Relaxed structures from a DFT study of an adatom of Ni on free-standing monolayer WS2 (2H) under 2% biaxial tension

They can include metastable forms and reference structures, such as a clean host or a free molecule. Learned potentials proposed many of the starting structures, and made any amorphous part.

A slab (NiS72W36, charge +2, net moment 2 μB), relaxed in r2SCAN+rVV10:
109
Lattice="19.4003 0 0 -9.7001 16.8011 0 0 0 19" pbc="T T F"
S 0 1.867 7.439
S 3.232 1.866 7.426
S 6.463 1.868 7.411
S 9.698 1.867 7.403
S 12.931 1.868 7.406
S 16.16 1.868 7.413
S -1.619 4.666 7.409
S 1.62 4.66 7.417
S 4.85 4.662 7.411
S 8.081 4.665 7.403
S 11.313 4.666 7.399
S 14.546 4.666 7.402
S -3.234 7.467 7.397
S 0.002 7.463 7.403
S 3.236 7.465 7.404
S 6.467 7.464 7.403
S 9.698 7.464 7.399
S 12.931 7.465 7.397
S -4.85 10.266 7.397
S -1.615 10.268 7.399
S 1.621 10.268 7.403
S 4.854 10.268 7.405
S 8.084 10.264 7.406
S 11.314 10.263 7.402
S -6.468 13.065 7.409
S -3.235 13.071 7.404
S 0.004 13.07 7.403
S 3.244 13.073 7.41
S 6.478 13.071 7.421
S 9.699 13.06 7.413
S -8.082 15.867 7.439
S -4.854 15.873 7.417
S -1.617 15.87 7.405
S 1.619 15.87 7.405
S 4.859 15.875 7.421
S 8.089 15.87 7.446
W 9.701 0.002 8.944
W 8.084 2.801 8.946
W 11.313 2.802 8.944
W 6.468 5.599 8.946
W 9.698 5.599 8.941
W 12.928 5.601 8.94
W 16.16 5.606 8.943
W -1.617 8.401 8.939
W 1.619 8.401 8.943
W 4.852 8.399 8.944
W 8.084 8.395 8.943
W 11.316 8.395 8.94
W 14.548 8.399 8.937
W -3.233 11.199 8.939
W 0.002 11.201 8.94
W 3.237 11.201 8.945
W 12.935 11.191 8.943
W -1.615 14.001 8.943
W 1.619 14.003 8.945
W 0.007 0.003 8.956
W 3.244 0.006 8.974
W 6.471 0.001 8.951
W 12.929 0.004 8.951
W 16.159 0.025 8.971
W 1.627 2.805 8.974
W 4.853 2.801 8.961
W 14.541 2.806 8.952
W 17.76 2.81 8.961
W -0.001 5.601 8.95
W 3.237 5.603 8.951
W 6.469 11.194 8.95
W 9.701 11.189 8.952
W -4.849 13.998 8.951
W 4.856 14.004 8.958
W 8.102 13.98 8.971
W 11.314 13.974 8.961
S -0.023 1.936 10.532
S 3.245 1.873 10.51
S 6.476 1.867 10.493
S 9.7 1.868 10.486
S 12.923 1.872 10.49
S 16.147 1.887 10.507
S -1.63 4.686 10.491
S 1.622 4.685 10.496
S 4.855 4.674 10.493
S 8.086 4.668 10.486
S 11.314 4.669 10.483
S 14.541 4.677 10.485
S -3.237 7.472 10.48
S -0.001 7.473 10.484
S 3.235 7.472 10.486
S 6.468 7.466 10.485
S 9.701 7.463 10.483
S 12.933 7.466 10.48
S -4.847 10.261 10.48
S -1.616 10.267 10.479
S 1.617 10.268 10.482
S 4.85 10.263 10.487
S 8.083 10.254 10.49
S 11.322 10.254 10.485
S -6.456 13.045 10.491
S 9.709 13.039 10.507
S -3.229 13.063 10.484
S 0.002 13.066 10.482
S 3.233 13.067 10.489
S 6.465 13.052 10.497
S -8.035 15.812 10.532
S 8.046 15.845 10.537
S -4.831 15.862 10.497
S -1.611 15.866 10.486
S 1.613 15.868 10.487
S 4.836 15.873 10.497
Ni 0.029 0.017 11.603

A slab (NiS72W36, charge +2), relaxed in r2SCAN+rVV10:
109
Lattice="19.4003 0 0 -9.7001 16.8011 0 0 0 19" pbc="T T F"
S 0.001 1.873 7.499
S 3.237 1.868 7.486
S 6.468 1.869 7.474
S 9.701 1.868 7.468
S 12.934 1.869 7.474
S 16.165 1.868 7.486
S -1.618 4.672 7.479
S 1.62 4.672 7.479
S 4.853 4.666 7.473
S 8.085 4.667 7.468
S 11.317 4.667 7.469
S 14.549 4.666 7.474
S -3.234 7.469 7.468
S 0.001 7.469 7.468
S 3.236 7.469 7.468
S 6.469 7.466 7.468
S 9.701 7.466 7.468
S 12.933 7.466 7.468
S -4.848 10.265 7.468
S -1.615 10.267 7.465
S 1.617 10.267 7.465
S 4.85 10.265 7.468
S 8.086 10.265 7.474
S 11.316 10.265 7.474
S -6.462 13.063 7.479
S -3.231 13.066 7.468
S 0.001 13.067 7.466
S 3.233 13.067 7.469
S 6.464 13.063 7.479
S 9.701 13.064 7.486
S -8.077 15.864 7.5
S -4.843 15.867 7.479
S -1.613 15.868 7.468
S 1.615 15.868 7.468
S 4.845 15.867 7.479
S 8.079 15.864 7.5
W 0.001 0 9.012
W 3.251 0.002 9.026
W 6.477 0 9.012
W 9.701 0 9.008
W 12.925 0 9.012
W 16.151 0.002 9.026
W 1.628 2.813 9.026
W 4.855 2.802 9.018
W 8.087 2.801 9.01
W 11.315 2.801 9.01
W 14.547 2.802 9.019
W 17.774 2.813 9.026
W -3.237 5.608 9.011
W 0.001 5.608 9.015
W 3.239 5.608 9.011
W 6.47 5.601 9.01
W 9.701 5.6 9.009
W 12.932 5.601 9.01
W -4.85 8.4 9.008
W -1.616 8.403 9.007
W 1.618 8.403 9.007
W 4.852 8.4 9.008
W 8.085 8.397 9.01
W 11.318 8.397 9.01
W -6.462 11.192 9.012
W -3.23 11.199 9.007
W 0.001 11.2 9.006
W 3.232 11.199 9.007
W 6.464 11.192 9.012
W 9.701 11.196 9.019
W -8.076 13.985 9.026
W -4.842 13.997 9.015
W -1.613 14 9.007
W 1.615 14 9.008
W 4.844 13.997 9.015
W 8.078 13.985 9.026
S -3.234 7.474 10.549
S 0.001 7.477 10.55
S 3.236 7.474 10.549
S 6.468 7.467 10.55
S 9.701 7.465 10.55
S 12.934 7.467 10.55
S -4.844 10.262 10.549
S -1.614 10.268 10.547
S 1.616 10.268 10.547
S 4.846 10.262 10.549
S 0.001 13.065 10.547
S -1.609 15.865 10.55
S 1.611 15.865 10.55
S 0.001 1.918 10.586
S 3.244 1.873 10.561
S 6.476 1.868 10.553
S 9.701 1.867 10.55
S 12.926 1.868 10.553
S 16.158 1.873 10.561
S -1.623 4.688 10.554
S 1.625 4.688 10.554
S 4.856 4.674 10.552
S 8.086 4.668 10.55
S 11.316 4.668 10.55
S 14.546 4.674 10.552
S 8.081 10.259 10.552
S 11.321 10.259 10.552
S -6.451 13.05 10.554
S -3.224 13.062 10.55
S 3.226 13.062 10.55
S 6.453 13.051 10.555
S 9.701 13.055 10.561
S -8.038 15.842 10.586
S 8.04 15.842 10.586
S -4.828 15.863 10.554
S 4.829 15.863 10.555
Ni 0.001 0 11.535

A slab (NiS72W36, charge +2, net moment 2 μB), relaxed in r2SCAN+rVV10:
109
Lattice="19.4003 0 0 -9.7001 16.8011 0 0 0 19" pbc="T T F"
S 6.466 1.863 7.735
S 9.702 1.863 7.735
S 4.848 4.665 7.735
S 8.084 4.665 7.724
S 11.32 4.665 7.735
S 3.23 7.467 7.735
S 6.466 7.467 7.724
S 9.702 7.467 7.724
S 12.937 7.467 7.735
S -4.85 10.267 7.742
S -1.617 10.262 7.745
S 1.617 10.267 7.742
S 4.848 10.269 7.735
S 8.084 10.27 7.735
S 11.319 10.269 7.735
S -3.237 13.069 7.745
S 0.004 13.069 7.745
S -1.616 15.867 7.742
S 3.227 1.864 7.772
S 12.94 1.864 7.772
S -1.616 4.645 7.808
S 1.612 4.662 7.772
S 14.556 4.662 7.772
S -3.23 7.452 7.761
S -0.003 7.452 7.76
S -6.477 13.077 7.761
S 3.245 13.077 7.76
S 6.468 13.074 7.772
S 9.7 13.074 7.772
S -8.102 15.878 7.808
S -4.864 15.872 7.761
S 1.631 15.872 7.76
S 4.869 15.878 7.808
S -0.022 1.854 7.916
S 16.189 1.853 7.916
S 8.084 15.892 7.916
W 3.24 0.001 9.326
W 6.471 0.003 9.284
W 9.696 0.003 9.284
W 12.928 0.001 9.325
W 1.662 2.826 9.337
W 4.866 2.804 9.286
W 8.084 2.802 9.27
W 11.302 2.804 9.286
W 14.505 2.825 9.337
W -3.237 5.604 9.326
W 0.004 5.604 9.326
W 3.245 5.611 9.286
W 6.472 5.602 9.265
W 9.696 5.602 9.266
W 12.923 5.611 9.286
W -1.616 8.402 9.294
W 1.622 8.402 9.284
W 4.852 8.399 9.27
W 8.084 8.395 9.265
W 11.315 8.399 9.27
W 14.546 8.402 9.284
W -3.233 11.201 9.283
W 0 11.2 9.283
W 3.234 11.195 9.284
W 6.463 11.185 9.286
W 9.704 11.185 9.286
W 12.933 11.195 9.284
W 8.084 13.948 9.337
W -8.081 13.995 9.326
W -4.848 13.999 9.294
W -1.616 14 9.283
W 1.615 13.999 9.293
W 4.848 13.994 9.325
W -1.616 2.87 9.444
W -9.639 16.765 9.444
W 6.406 16.765 9.444
S 6.482 1.871 10.82
S 9.685 1.871 10.821
S 4.869 4.677 10.818
S 8.084 4.671 10.807
S 11.299 4.677 10.818
S -3.241 7.489 10.839
S 0.009 7.489 10.839
S 3.246 7.477 10.82
S 6.471 7.464 10.807
S 9.696 7.464 10.807
S 12.922 7.477 10.821
S 8.084 10.245 10.818
S -4.85 10.267 10.823
S -1.616 10.273 10.826
S 1.617 10.267 10.822
S 4.847 10.251 10.82
S 11.32 10.251 10.821
S -6.451 13.049 10.839
S 3.218 13.049 10.839
S -3.228 13.064 10.826
S -0.005 13.064 10.826
S -4.827 15.863 10.839
S -1.616 15.867 10.823
S 1.594 15.863 10.839
S 3.29 1.879 10.857
S 12.878 1.879 10.857
S -1.616 4.742 10.917
S 1.656 4.709 10.857
S 14.512 4.708 10.857
S 6.45 13.012 10.857
S 9.718 13.012 10.857
S -8.018 15.83 10.917
S 4.785 15.829 10.917
S 0.175 1.968 11.018
S 15.994 1.967 11.018
S 8.083 15.665 11.018
Ni 17.785 0.932 11.276

A slab (NiS72W36), relaxed in r2SCAN+rVV10:
109
Lattice="19.4003 0 0 -9.7001 16.8011 0 0 0 19" pbc="T T F"
S 0 1.868 7.508
S 3.235 1.868 7.5
S 6.466 1.868 7.492
S 9.701 1.868 7.489
S 12.935 1.868 7.493
S 16.166 1.867 7.501
S -1.617 4.665 7.495
S 1.618 4.666 7.494
S 4.851 4.665 7.493
S 8.084 4.667 7.49
S 11.317 4.667 7.49
S 14.55 4.665 7.493
S -3.233 7.466 7.488
S 0.001 7.465 7.489
S 3.234 7.467 7.488
S 6.468 7.466 7.49
S 9.701 7.467 7.49
S 12.934 7.466 7.489
S -4.85 10.266 7.488
S -1.616 10.267 7.486
S 1.618 10.267 7.486
S 4.851 10.266 7.488
S 8.086 10.267 7.493
S 11.316 10.267 7.492
S -6.467 13.066 7.493
S -3.234 13.068 7.488
S 0.001 13.067 7.486
S 3.236 13.068 7.489
S 6.468 13.067 7.494
S 9.7 13.065 7.5
S -8.082 15.866 7.507
S -4.85 15.869 7.493
S -1.616 15.868 7.487
S 1.617 15.868 7.488
S 4.85 15.869 7.494
S 8.082 15.866 7.508
W 0.001 -0.001 9.02
W 3.244 0.007 9.043
W 6.471 -0.001 9.032
W 9.701 0 9.03
W 12.93 -0.001 9.033
W 16.157 0.007 9.044
W 1.628 2.805 9.044
W 4.853 2.802 9.039
W 8.085 2.8 9.032
W 11.316 2.8 9.032
W 14.548 2.801 9.04
W 17.773 2.805 9.044
W -3.234 5.603 9.033
W 0 5.601 9.036
W 3.235 5.603 9.033
W 6.468 5.601 9.032
W 9.701 5.6 9.032
W 12.933 5.601 9.032
W -4.849 8.4 9.03
W -1.616 8.401 9.029
W 1.617 8.401 9.029
W 4.85 8.4 9.03
W 8.084 8.399 9.032
W 11.318 8.399 9.032
W -6.464 11.197 9.032
W -3.232 11.2 9.028
W 0.001 11.2 9.027
W 3.233 11.2 9.029
W 6.465 11.197 9.033
W 9.701 11.197 9.039
W -4.848 14 9.034
W -1.615 14 9.028
W 1.616 14 9.029
W 4.849 14 9.035
W 8.085 13.988 9.044
W 11.316 13.988 9.043
S 0.001 1.919 10.628
S 3.24 1.87 10.586
S 6.472 1.866 10.576
S 9.7 1.866 10.573
S 12.929 1.866 10.577
S 16.161 1.87 10.587
S -1.621 4.677 10.579
S 1.622 4.677 10.579
S 4.853 4.671 10.576
S 8.085 4.667 10.574
S 11.316 4.667 10.574
S 14.548 4.671 10.577
S -3.233 7.471 10.573
S 0.001 7.471 10.572
S 3.234 7.471 10.573
S 6.467 7.467 10.573
S 9.701 7.466 10.574
S 12.935 7.467 10.573
S -4.846 10.265 10.572
S -1.615 10.268 10.57
S 1.616 10.268 10.57
S 4.847 10.265 10.573
S 8.081 10.263 10.577
S 11.321 10.263 10.576
S -6.459 13.058 10.577
S -3.23 13.065 10.571
S 0 13.066 10.57
S 3.23 13.065 10.572
S 6.461 13.058 10.578
S 9.701 13.06 10.586
S -8.036 15.84 10.627
S 8.038 15.84 10.627
S -4.838 15.866 10.577
S -1.613 15.866 10.572
S 1.614 15.866 10.572
S 4.839 15.866 10.578
Ni -9.699 16.798 11.514

A slab (NiS72W36), relaxed in r2SCAN+rVV10:
109
Lattice="19.4003 0 0 -9.7001 16.8011 0 0 0 19" pbc="T T F"
S 3.231 1.862 7.707
S 6.467 1.862 7.68
S 9.701 1.862 7.68
S 12.937 1.861 7.707
S -1.616 4.649 7.736
S 1.612 4.666 7.707
S 4.849 4.665 7.679
S 8.084 4.665 7.671
S 11.32 4.665 7.679
S 14.557 4.666 7.707
S -3.229 7.459 7.697
S -0.003 7.459 7.697
S 3.23 7.468 7.68
S 6.466 7.468 7.671
S 9.702 7.468 7.671
S 12.938 7.468 7.68
S -4.848 10.268 7.684
S -1.616 10.265 7.687
S 1.615 10.268 7.684
S 4.847 10.27 7.68
S 8.084 10.269 7.679
S 11.321 10.27 7.68
S -6.471 13.074 7.697
S -3.234 13.068 7.687
S 0.002 13.068 7.687
S 3.239 13.074 7.697
S 6.465 13.072 7.707
S 9.703 13.072 7.707
S -8.098 15.876 7.736
S -4.858 15.868 7.697
S -1.616 15.865 7.684
S 1.626 15.868 7.697
S 4.866 15.876 7.736
S -0.015 1.858 7.804
S 16.183 1.858 7.804
S 8.084 15.885 7.803
W 6.47 -0.001 9.228
W 9.698 -0.001 9.228
W 4.862 2.802 9.228
W 8.084 2.8 9.217
W 11.306 2.802 9.228
W 3.242 5.609 9.228
W 6.47 5.601 9.214
W 9.699 5.601 9.214
W 12.927 5.609 9.228
W -4.85 8.403 9.228
W -1.616 8.404 9.235
W 1.618 8.403 9.228
W 4.851 8.4 9.217
W 8.084 8.398 9.214
W 11.317 8.4 9.217
W -6.464 11.198 9.228
W -3.232 11.201 9.228
W 0 11.201 9.228
W 3.232 11.198 9.228
W 6.464 11.19 9.228
W 9.704 11.189 9.228
W -4.846 13.999 9.235
W -1.616 14 9.228
W 1.614 13.999 9.235
W -1.616 2.83 9.338
W 1.647 2.816 9.261
W 14.522 2.816 9.261
W -3.234 5.608 9.257
W 0.002 5.608 9.257
W -8.077 13.995 9.257
W 4.844 13.995 9.257
W 8.084 13.967 9.261
W -9.674 16.786 9.338
W -6.458 16.798 9.257
W 3.226 16.798 9.257
W 6.442 16.786 9.338
S 3.274 1.873 10.789
S 6.478 1.869 10.766
S 9.69 1.869 10.766
S 12.894 1.873 10.789
S -1.616 4.712 10.829
S 1.643 4.697 10.789
S 4.863 4.674 10.764
S 8.084 4.669 10.756
S 11.305 4.674 10.764
S 14.525 4.697 10.789
S -3.237 7.484 10.781
S 0.005 7.484 10.781
S 3.241 7.475 10.766
S 6.47 7.465 10.756
S 9.698 7.465 10.756
S 12.927 7.475 10.766
S -4.848 10.268 10.769
S -1.616 10.272 10.772
S 1.616 10.267 10.769
S 4.847 10.256 10.766
S 8.084 10.253 10.764
S 11.321 10.256 10.766
S 6.454 13.029 10.789
S 9.715 13.029 10.789
S -6.453 13.055 10.781
S -3.228 13.065 10.772
S -0.004 13.065 10.772
S 3.221 13.054 10.781
S -8.044 15.845 10.829
S 4.811 15.845 10.829
S -4.832 15.863 10.781
S -1.616 15.866 10.769
S 1.6 15.863 10.781
S 0.133 1.943 10.922
S 16.035 1.943 10.922
S 8.084 15.715 10.922
Ni 17.784 0.933 11.329

A slab (NiS72W36, charge +1, net moment 1 μB), relaxed in r2SCAN+rVV10:
109
Lattice="19.4003 0 0 -9.7001 16.8011 0 0 0 19" pbc="T T F"
S 6.469 1.868 7.444
S 9.701 1.868 7.441
S 12.934 1.869 7.445
S -1.62 4.673 7.447
S 1.62 4.672 7.447
S 4.853 4.666 7.444
S 8.085 4.666 7.44
S 11.316 4.667 7.44
S 14.548 4.667 7.444
S -3.235 7.469 7.44
S 0 7.469 7.44
S 3.234 7.469 7.439
S 6.468 7.465 7.439
S 9.7 7.465 7.439
S 12.932 7.466 7.44
S -4.849 10.265 7.44
S -1.616 10.268 7.439
S 1.616 10.268 7.439
S 4.848 10.265 7.44
S 8.084 10.264 7.443
S 11.315 10.265 7.444
S -6.462 13.061 7.448
S -3.231 13.067 7.441
S 0.001 13.067 7.44
S 3.233 13.067 7.441
S 6.463 13.061 7.448
S -4.842 15.866 7.448
S -1.613 15.868 7.441
S 1.616 15.868 7.441
S 4.845 15.867 7.449
S 0.001 1.879 7.462
S 3.238 1.868 7.453
S 16.164 1.869 7.453
S 9.701 13.062 7.452
S -8.072 15.861 7.462
S 8.074 15.861 7.462
W 0.001 -0.001 8.975
W 3.251 0.003 8.997
W 6.476 0 8.986
W 9.701 0.001 8.984
W 12.927 0.001 8.986
W 16.151 0.004 8.997
W 1.63 2.813 8.996
W 4.855 2.802 8.991
W 8.086 2.801 8.984
W 11.316 2.802 8.984
W 14.547 2.803 8.991
W 17.773 2.813 8.996
W -3.238 5.607 8.985
W 0 5.607 8.987
W 3.238 5.606 8.984
W 6.469 5.6 8.983
W 9.7 5.6 8.983
W 12.931 5.601 8.984
W -4.851 8.4 8.982
W -1.617 8.403 8.982
W 1.617 8.402 8.982
W 4.851 8.399 8.982
W 8.083 8.397 8.983
W 11.316 8.397 8.983
W -6.464 11.193 8.985
W -3.232 11.199 8.983
W 0.001 11.201 8.982
W 3.232 11.199 8.982
W 6.463 11.193 8.985
W 9.7 11.194 8.99
W -4.844 13.997 8.988
W -1.614 14 8.984
W 1.616 14.001 8.983
W 4.845 13.997 8.988
W 8.079 13.983 8.996
W 11.323 13.983 8.996
S 0.002 1.913 10.545
S 3.244 1.872 10.535
S 6.476 1.868 10.529
S 9.701 1.868 10.527
S 12.927 1.868 10.529
S 16.159 1.873 10.535
S -1.623 4.687 10.529
S 1.623 4.686 10.529
S 4.855 4.673 10.528
S 8.086 4.668 10.526
S 11.315 4.668 10.526
S 14.546 4.674 10.528
S -3.235 7.473 10.526
S 0 7.474 10.526
S 3.235 7.472 10.525
S 6.467 7.466 10.525
S 9.7 7.464 10.526
S 12.933 7.467 10.526
S -4.846 10.263 10.526
S -1.615 10.268 10.525
S 1.616 10.267 10.525
S 4.846 10.262 10.526
S 8.08 10.259 10.528
S 11.319 10.259 10.528
S -6.453 13.051 10.53
S -3.226 13.063 10.527
S 0.001 13.066 10.526
S 3.228 13.063 10.527
S 6.454 13.051 10.53
S 9.701 13.055 10.535
S -8.043 15.843 10.546
S 8.046 15.844 10.543
S -4.829 15.863 10.531
S -1.61 15.866 10.527
S 1.612 15.866 10.527
S 4.832 15.864 10.53
Ni 0.001 -0.001 11.561

A slab (NiS72W36, charge +1, net moment 1 μB), relaxed in HSE06:
109
Lattice="19.3326 0 0 -9.6663 16.7425 0 0 0 19" pbc="T T F"
S 6.447 1.861 7.35
S 9.669 1.861 7.345
S 4.838 4.65 7.347
S 8.059 4.65 7.343
S 11.28 4.649 7.345
S -3.223 7.44 7.346
S -0.001 7.438 7.346
S 3.224 7.441 7.341
S 6.447 7.439 7.341
S 9.669 7.439 7.343
S 12.889 7.439 7.345
S -4.835 10.231 7.346
S -1.613 10.232 7.343
S 1.611 10.232 7.341
S 4.834 10.23 7.341
S 8.058 10.228 7.347
S 11.278 10.229 7.35
S -0.002 13.024 7.343
S 3.225 13.024 7.346
S -1.612 15.814 7.346
S 1.612 15.814 7.346
S 0.001 1.859 7.385
S 3.229 1.861 7.359
S 12.892 1.862 7.352
S 16.111 1.86 7.366
S -1.613 4.645 7.359
S 14.5 4.647 7.352
S 1.615 4.65 7.353
S -6.452 13.023 7.361
S -3.229 13.026 7.351
S 6.447 13.019 7.353
S 9.669 13.015 7.359
S -8.059 15.815 7.389
S -4.838 15.818 7.361
S 4.837 15.817 7.359
S 8.057 15.812 7.385
W 3.234 0.018 8.91
W 6.45 0.002 8.889
W 9.667 0.001 8.883
W 12.884 0.001 8.889
W 16.098 0.007 8.911
W 19.33 0.002 8.907
W 1.634 2.801 8.902
W 4.842 2.795 8.893
W 8.06 2.792 8.884
W 11.277 2.791 8.885
W 14.496 2.792 8.898
W 17.709 2.797 8.911
W -3.225 5.585 8.889
W 0.002 5.582 8.89
W 3.229 5.586 8.884
W 6.449 5.582 8.881
W 9.668 5.58 8.882
W 12.888 5.581 8.885
W -4.834 8.37 8.883
W -1.611 8.372 8.882
W 1.612 8.372 8.88
W 4.835 8.37 8.879
W 8.057 8.367 8.881
W 11.278 8.367 8.884
W -3.223 11.162 8.884
W 0 11.162 8.88
W 3.222 11.16 8.88
W 6.443 11.153 8.884
W 9.667 11.152 8.893
W 12.889 11.156 8.889
W 8.057 13.927 8.902
W 11.268 13.933 8.91
W -4.836 13.954 8.896
W -1.611 13.953 8.884
W 1.61 13.952 8.882
W 4.833 13.95 8.89
S 3.242 1.877 10.442
S 6.456 1.864 10.426
S 9.668 1.861 10.422
S 12.88 1.861 10.429
S 16.098 1.868 10.445
S -1.617 4.67 10.433
S 1.623 4.671 10.429
S 4.842 4.66 10.424
S 8.059 4.652 10.42
S 11.276 4.651 10.422
S 14.495 4.658 10.429
S -3.223 7.447 10.422
S 0.002 7.447 10.421
S 3.225 7.447 10.419
S 6.446 7.44 10.418
S 9.667 7.437 10.42
S 12.889 7.44 10.422
S -4.83 10.227 10.423
S -1.61 10.232 10.419
S 1.611 10.232 10.417
S 4.83 10.226 10.419
S 8.051 10.219 10.424
S 11.28 10.22 10.426
S -6.437 13.005 10.434
S -3.219 13.02 10.424
S 0 13.02 10.419
S 3.218 13.017 10.421
S 6.433 13.001 10.429
S 9.662 12.996 10.442
S -4.815 15.815 10.434
S -1.605 15.812 10.423
S 1.606 15.81 10.422
S 4.814 15.808 10.433
S 0.015 1.925 10.457
S -8.013 15.788 10.463
S 8.007 15.767 10.457
Ni 19.305 0.016 11.659

A slab (NiS72W36), relaxed in HSE06:
109
Lattice="19.3326 0 0 -9.6663 16.7425 0 0 0 19" pbc="T T F"
S 0 1.856 7.501
S 3.224 1.861 7.488
S 6.444 1.861 7.481
S 9.667 1.86 7.478
S 12.89 1.861 7.481
S 16.109 1.861 7.488
S -1.612 4.649 7.483
S 1.612 4.649 7.483
S 4.834 4.649 7.481
S 14.499 4.649 7.481
S 8.056 4.65 7.478
S 11.278 4.65 7.478
S -3.222 7.441 7.477
S 0 7.439 7.479
S 3.222 7.441 7.477
S 6.445 7.44 7.478
S 9.666 7.441 7.478
S 12.888 7.441 7.478
S -4.833 10.231 7.477
S -1.611 10.231 7.476
S 1.611 10.231 7.476
S 4.833 10.231 7.477
S 8.057 10.231 7.481
S 11.276 10.231 7.481
S -6.445 13.022 7.483
S -3.224 13.023 7.479
S 0 13.022 7.476
S 3.224 13.023 7.479
S 6.445 13.022 7.483
S 9.666 13.02 7.488
S -8.058 15.814 7.501
S -4.834 15.813 7.483
S -1.61 15.812 7.477
S 1.611 15.812 7.477
S 4.834 15.813 7.483
S 8.058 15.813 7.501
W 0 -0.001 9.022
W 3.232 0.007 9.028
W 6.448 -0.001 9.017
W 9.667 -0.001 9.015
W 12.885 -0.001 9.017
W 16.101 0.007 9.028
W 1.623 2.795 9.028
W 4.837 2.792 9.023
W 8.057 2.791 9.016
W 11.277 2.791 9.016
W 14.497 2.792 9.023
W 17.711 2.795 9.028
W -3.224 5.584 9.017
W 0 5.581 9.02
W 3.224 5.583 9.017
W 6.445 5.581 9.016
W 9.667 5.58 9.015
W 12.888 5.581 9.016
W -4.833 8.371 9.015
W -1.611 8.372 9.014
W 1.611 8.372 9.014
W 4.833 8.371 9.015
W 8.055 8.37 9.016
W 11.278 8.37 9.016
W -6.442 11.159 9.017
W -3.221 11.161 9.014
W 0 11.161 9.014
W 3.221 11.161 9.014
W 6.442 11.158 9.017
W 9.666 11.157 9.023
W 8.056 13.939 9.028
W 11.276 13.94 9.028
W -4.832 13.951 9.02
W -1.61 13.951 9.014
W 1.61 13.951 9.014
W 4.832 13.951 9.02
S 0 1.917 10.604
S 3.23 1.864 10.566
S 6.45 1.86 10.556
S 9.667 1.859 10.553
S 12.884 1.86 10.556
S 16.104 1.864 10.565
S -1.616 4.66 10.558
S 1.616 4.66 10.558
S 4.836 4.655 10.556
S 8.056 4.651 10.553
S 11.277 4.651 10.553
S 14.497 4.655 10.556
S -3.222 7.444 10.553
S 0 7.444 10.553
S 3.222 7.444 10.553
S 6.444 7.441 10.553
S 9.666 7.44 10.553
S 12.889 7.441 10.553
S -4.83 10.229 10.553
S -1.61 10.232 10.552
S 1.61 10.232 10.552
S 4.831 10.229 10.553
S 8.053 10.227 10.556
S 11.28 10.227 10.556
S -6.438 13.013 10.558
S -3.219 13.02 10.553
S 0 13.021 10.552
S 3.219 13.02 10.553
S 6.438 13.012 10.558
S 9.666 13.013 10.565
S -8.006 15.784 10.604
S -4.822 15.811 10.558
S -1.608 15.811 10.553
S 1.609 15.811 10.553
S 4.823 15.811 10.558
S 8.006 15.783 10.605
Ni 0 0 11.524

A slab (NiS72W36, charge -1, net moment 1 μB), relaxed in r2SCAN+rVV10:
109
Lattice="19.4003 0 0 -9.7001 16.8011 0 0 0 19" pbc="T T F"
S 0.002 1.881 7.006
S 3.235 1.867 7.017
S 6.469 1.866 7.019
S 9.7 1.867 7.02
S 12.932 1.867 7.018
S 16.165 1.879 7.008
S -1.617 4.67 7.02
S 1.618 4.672 7.018
S 4.851 4.669 7.019
S 8.083 4.667 7.02
S 11.318 4.667 7.02
S 14.55 4.672 7.019
S -3.232 7.468 7.022
S 0 7.47 7.022
S 3.232 7.468 7.021
S 6.467 7.467 7.02
S 9.701 7.468 7.02
S 12.934 7.467 7.021
S -4.848 10.267 7.022
S -1.617 10.267 7.023
S 1.616 10.267 7.022
S 4.846 10.266 7.019
S 8.083 10.266 7.018
S 11.321 10.264 7.019
S -6.464 13.065 7.02
S -3.231 13.066 7.022
S -0.001 13.067 7.022
S 3.23 13.066 7.021
S 6.457 13.059 7.008
S 9.71 13.06 7.007
S -8.07 15.863 7.006
S -4.845 15.866 7.018
S -1.617 15.866 7.021
S 1.613 15.865 7.019
S 4.838 15.864 7.008
S 8.083 15.867 7.02
W 0.019 0.011 8.536
W 16.149 0.01 8.538
W 8.083 13.98 8.538
W 6.468 0 8.559
W 9.7 0 8.56
W -1.616 2.8 8.554
W 1.616 2.804 8.553
W 4.851 2.801 8.557
W 8.084 2.8 8.559
W 11.317 2.8 8.558
W 14.552 2.803 8.555
W -3.233 5.601 8.56
W 0.001 5.602 8.559
W 3.234 5.601 8.559
W 6.467 5.601 8.559
W 9.7 5.601 8.559
W 12.933 5.601 8.559
W -4.85 8.401 8.561
W -1.617 8.401 8.562
W 1.617 8.401 8.561
W 4.85 8.4 8.559
W 8.084 8.4 8.558
W 11.317 8.4 8.559
W -6.466 11.2 8.559
W -3.233 11.2 8.562
W 0 11.201 8.562
W 3.233 11.2 8.56
W 6.463 11.2 8.555
W 9.704 11.2 8.554
W -8.084 14.002 8.554
W -4.849 14 8.559
W -1.616 14.001 8.561
W 1.615 14.001 8.56
W 4.851 14.002 8.555
W -6.464 16.798 8.553
W 3.231 16.798 8.555
S 0.002 1.862 10.09
S 3.232 1.865 10.092
S 6.467 1.867 10.097
S 9.701 1.868 10.098
S 12.935 1.865 10.094
S 16.167 1.861 10.091
S -1.617 4.664 10.096
S 1.618 4.666 10.096
S 4.85 4.667 10.097
S 8.083 4.667 10.098
S 11.318 4.666 10.098
S 14.55 4.667 10.097
S -3.233 7.466 10.1
S 0 7.467 10.1
S 3.234 7.466 10.099
S 6.468 7.467 10.098
S 9.7 7.468 10.098
S 12.933 7.467 10.099
S -4.851 10.268 10.1
S -1.617 10.267 10.101
S 1.618 10.267 10.101
S 4.85 10.268 10.098
S 8.083 10.269 10.094
S 11.317 10.268 10.097
S -6.47 13.069 10.096
S -3.233 13.068 10.1
S 0 13.068 10.101
S 3.236 13.069 10.097
S 6.473 13.069 10.092
S 9.696 13.07 10.091
S -8.087 15.872 10.09
S -4.85 15.869 10.096
S -1.617 15.868 10.099
S 1.617 15.868 10.098
S 4.854 15.872 10.092
S 8.085 15.868 10.063
Ni 8.112 15.886 11.994
